{"formula": "Ca/Zr co-doped SrTiO3 perovskite (2 Ca replacing Sr and 2 Zr replacing Ti per 8 f.u.)", "case": "single SQS, zero stress, space group P1", "xc": "r2SCAN+rVV10", "remark": "not checked against measurements", "average Zr bond length [Å]": 2.070, "shortest Zr–X bond (X = any bonded atom) [Å]": 2.020, "Zr-site ECoN": 6, "largest deviation of Zr from its ideal lattice site [Å]": 0.06, "largest deviation of O from its ideal lattice site [Å]": 0.58}